Computed values

TASK gives a C vacancy with added 4 H near the interface of SiO2 on the polar faces of 4H-SiC (3.8 Å from the SiO2/4H-SiC(0001) Si-face interface (interface 1), on the 4H-SiC side) (remark: one site in one model; a metastable level in HSE06; the same calculation in HSE06 missed its lab check) a (+2/+1) charge transition level above the VBM of 4H-SiC of 1.22 eV.